Calculated properties

cubic BAs [F-43m] by DFT-r2SCAN => calculated widest gap in the density of states around E$_{F}$ 1.377 eV, calculated HOMO-LUMO gap 1.377 eV [observed: band gap = 1.8 eV (approximate value)]
NbCl$_{2}$I$_{2}$ [Immm] by DFT-PBEsol => calculated widest gap in the density of states around E$_{F}$ 0.881 eV, calculated HOMO-LUMO gap 0.881 eV